| crystal | space group | system | theory | remark | result |
|---|---|---|---|---|---|
| clean Cu(111) surface | - | reaction Hf(NMe2)4 → C8H23HfN4* + H* (by C-H scission; Hf(NMe2)4 = tetrakis(dimethylamido)hafnium) at a full inhibitor layer of 1-hexyne (bound by BuCCH → C6H9* + ½ H2; 6.1 per nm²), less one molecule per cell,, A = 1.48 nm², P = 10 Pa | transition-state theory on optB88-vdW//r²SCAN+rVV10 | not checked against measurements; a surface atom is drawn up, over an unknown barrier; from a constrained structure, not a true saddle; with estimated vibrations | Arrhenius activation energy of the reaction from the adsorbed state at 250 °C 3.84 eV; common logarithm of the forward reaction rate coefficient (per second, from the adsorbed state) at 250 °C -27.1; log10 γ (γ = reaction probability per collision) at 250 °C -36.7 |
| Ti2AlN | P63/mmc | H migration by the interstitial mechanism, no tunneling, in the fastest direction, within the (001) plane | PBEsol + harmonic transition-state theory on rescaled r²SCAN geometries and vibrations | not checked against measurements | common logarithm of the diffusion constant in m² s⁻¹ at 100 °C -12.4; common logarithm of the diffusion constant in m² s⁻¹ at 400 °C -9.7; common logarithm of the diffusion constant in m² s⁻¹ at 800 °C -8.4; diffusion E_a (local Arrhenius slope, 400 °C) 0.44 eV; base-10 logarithm of the Arrhenius prefactor for diffusion in m²/s at 400 °C -6.4 |
| the gas-phase dissociative electron attachment e⁻ + Al(SiCl3)Cl2 → Al(SiCl3)Cl⁻ + Cl | - | - | r²SCAN-D4//ωB97X-D3(BJ) | not checked against measurements | 0 K thermochemical threshold energy 2.38 eV |
| gallium(III) arsenide (GaAs) | - | V(As) center, charge state +1 | r²SCAN | such values missed their lab check; one k-point can split like atoms by about 0.3 eV | As 3d binding-energy shift from the defect-free crystal in the initial-state approximation (average of 2 atoms 3.8 Å from the defect center) 0.25 eV; As 3d binding-energy shift from the defect-free crystal in the initial-state approximation (average of 2 atoms 3.9 Å from the defect center) 0.13 eV; As 3d BE(defective) − BE(pristine), initial state only, 2-atom mean for the lower-valued of 2 kinds of site at 4.0 Å from the defect centre 0.10 eV; average initial-state As 3d core-level shift (CLS, binding-energy scale) from pristine bulk for 4 atoms in the shell 4.0 Å from the defect center, higher in value of the shell's 2 environments 0.39 eV; As 3d binding-energy shift from the defect-free crystal in the initial-state approximation (average of 2 atoms 4.1 Å from the defect center) 0.35 eV |
| clean Si0.25Ge0.75(001)-2×1 | - | band of the bend of SiH bonded to two Ge and Si (2 modes per cell) at the reacting site after the step Si2H6(g) → Si2H5* + H* (at the two atoms of one dimer (bare Si and bare Si)), 2.5 nm² cell | PBEsol | not checked against measurements; the product may have lower forms; rough, from few k-points | I_IR per cell (in-plane, x + y) 780 km/mol |
| reaction Ru(acac)* → Ru(CH3C(O)CHC(CH2)O)* + H* on Ru(10-15) | - | acac: acetylacetonate | RPBE//rev-vdW-DF2 | this method puts whole depositions too far uphill | surface reaction energy ΔE, each adsorbate in its own cell -0.52 eV |
| gas-phase dissociation WOCl4(PMe3)⁺ (in loosely held pieces) → WCl4(PMe3)⁺ + O | - | - | ωB97M-V//ωB97X-D3(BJ) | not checked against measurements | reaction energy for dissociation at 0 K 4.33 eV |
| adlayer of Me-amd on Si-terminated MnP-type RhSi(011) (axes b < a < c) | - | 1.58 nm² cell, Me-amd: N,N'-dimethylacetamidinate | rev-vdW-DF2 | not checked against measurements; a forced packing, past saturation | Ē_f per adsorbate (θ = 5.1 nm⁻², zero of energy: CH₄(g), NH₃(g), H₂(g)) 4.10 eV |
| reaction cyclo[CH(SiI₂)CHCHCHCH]* → cyclo[CH(SiI)CHCHCHCH]* + I* on Si-terminated TaSi₂(101̄2) | - | - | harmonic transition-state theory on optB88-vdW//rev-vdW-DF2 | the same calculation in rev-vdW-DF2 missed its lab check on barriers; the surface itself rearranges | log10 k_fwd (s⁻¹) at 200 °C 10.2; log10 k_fwd (s⁻¹) at 300 °C 10.6; log10 k_fwd (s⁻¹) at 400 °C 10.9; log10 of the reverse rate coefficient in s⁻¹ per surface site at 300 °C, for unit coverages of the reacting species 7.1 |
| amorphous In-Ga-Zn oxide (In:Ga:Zn = 2:1:1) | - | O atom (bonded to 3 In and 1 Zn; 3.09 Å from the defect) at interstitial H (charge +1; as a hydroxyl; nearest metals Ga at 2.3 Å, Zn at 2.5 Å, In at 2.7 Å, Ga at 2.7 Å and Zn at 2.8 Å) | r²SCAN | not checked against measurements; a learned potential made the glass; without the cell's charged background, about 0.2 eV higher per unit of positive charge; with the core hole its sign may differ | initial-state O 1s core-level binding energy shift relative to the O average in the defect-free film 0.21 eV; initial-state contribution to the O 1s binding energy shift, referenced to the same atom with no defect present 0.15 eV |
| wurtzite-structure GaN containing 12.5 at.% calcium and 12.5 at.% silicon relative to total cations | - | σ = 0, single SQS configuration, Ga₃₆Ca₆Si₆N₄₈ | r²SCAN | the same calculation in r2SCAN+rVV10 missed its lab check | ion-clamped dielectric constant perpendicular to c 5.35; ion-clamped dielectric constant parallel to c 5.45 |
| substitutional C at the Ru site 0.2 Å below the Ru/Si-terminated (110) surface of CsCl-type RuSi | - | C does not stay on-site when relaxed | RPBE on rescaled rev-vdW-DF2 geometries | the same calculation in rev-vdW-DF2 missed its lab check on pure metals | C-on-Ru formation energy E_form (chemical potentials: gas-phase CH₄ − 2 H₂ for C, elemental solid for Ru) 3.97 eV; ΔE_seg (this site minus the equivalent site at 4.2 Å depth) -1.34 eV |
| gaseous CoI(CO) | - | name: carbonyliodocobalt | CCSD(T)//ωB97X-D3(BJ) | not checked against measurements; a ground state's spin is unsure | adiabatic ionization energy (AIE) 8.55 eV |
| bare RuAl (110) substrate | - | surface Ru atom (bonded to 6 Al and 4 Ru, and to Cl and In of the adsorbate; 0.1 Å above the adsorbate-free surface's top heavy atom) beside reacted InCl3 (split into ClIn (on Ru) and 2 × Cl (on Al and Ru)), 1.00 nm⁻² coverage | RPBE ΔSCF on r²SCAN+rVV10 geometries | its lab check passed, but had no case like this; its calibration, in a metal, may not carry over; other products may be lower | Ru 3d5/2 core-level binding energy (CLBE, Fermi-level reference, aligned to one measured peak) 278.83 eV |
| N₂H₄* + Cl* → NH₂NH* + HCl* over Mo(110) at an Cl precoverage of 8.9 per nm² | - | lateral cell area: 1.12 nm² | optB88-vdW//rev-vdW-DF2 | not checked against measurements; the layer rearranges into a higher form than its reference, and a lower one may exist | surface reaction energy ΔE, each adsorbate in its own cell 0.11 eV |
| α-cristobalite SiO₂(101) slab with single (Q3) silanols at a coverage of 4.9 nm⁻² | - | Sn atom (in C6H20HfN3O3Sn; bonded to 3 O and N, and to 2 O of the surface) of the adsorbed product of the step Sn-O-H* + Hf(NMe2)4 → Sn-O-Hf(NMe2)3* + HNMe2 (earlier: SnCl4 binds at O-H and loses Cl as HCl, then H2O replaces the grafted group's Cl with OH, releasing HCl (three times)), 0.61 nm⁻² coverage | PBEsol ΔSCF on r²SCAN+rVV10 geometries | its lab check passed, but had no case like this; its calibration, in a metal, may not carry over; the product may have lower forms; less sure, as electrons probably drifted into a level that the hole pulls down | Sn 3d5/2 XPS binding energy referred to the vacuum level of the surface before adsorption and calibrated to a single measured peak 492.57 eV |